Calculations on neutral nitrogen at an interstitial site in Hf2GeSb [R3m] (28-site supercell, all Δμ = 0 relative to the elemental phases) with DFT-r2SCAN (remark: doubtful) yield a formation energy of -0.33 eV.
Calculations on a neutral C interstitial in MgPd2Cu [P4/mmm] (32-atom cell) with HISS yield a density of states within about 0.4 eV of the Fermi level of 0.206 states/eV per atom.